First-principles data

Task: estimate the PET-OMat-S (machine-learned potential) result for Mo4CoGaSe8 [F-43m, No. 216].
Answer: ν_VRH 0.323, aggregate compressional wave velocity VP 4.712 km/s, aggregate shear-wave velocity VS 2.410 km/s and θD from elastic constants 294.0 K

Task: estimate the HSE result for a (100)-oriented RaMnSbF surface [P4/nmm, No. 129] (6.7 Å slab) (remark: not the ground state).
Answer: near-Fermi-level density of states (DOS, window half-width ≈ 0.2 eV) 0.246 states/eV per atom, spin polarization P close to the Fermi level 99.42 % and maximum local spin moment 4.218 μB

Q: What does GGA-PBEsol give for O substituting for N (site 6 of 6) in Hf4Zr3CN6 [Cm] (1 in 18)?
A: The near-Fermi-level density of states (DOS, window half-width ≈ 0.4 eV) is 0.302 states/eV per atom.

Q: What does HSE give for Ag2ZnBr4 [P-42m, No. 111]?
A: The E_f is -0.79 eV atom⁻¹.

Task: estimate the HSE result for a tin-for-germanium substitution in GeSi5 [Amm2, No. 38] (1 in every 12 substituted) (remark: doubtful: it includes the strain energy of another functional's geometry).
Answer: ΔE_sub 0.53 eV

Q: What does DFT-LDA give for a (100)-oriented LaNiRuGe2 surface [I-4m2, No. 119] (6.1 Å slab)?
A: The near-Fermi-level density of states (DOS, window half-width ≈ 0.2 eV) is 0.550 states/eV per atom.

Q: What does MACE-MPA-0 (machine-learned potential) give for a neutral scandium-site vacancy (site 4 of 6) in YSc6InN8 [R3m, No. 160] (vs. pure elements, 48 atoms/cell)?
A: The ΔEf is 7.63 eV.

Task: estimate the r²SCAN result for Ti2V3Si4 [P21/c, No. 14].
Answer: calculated bandgap 0.00 eV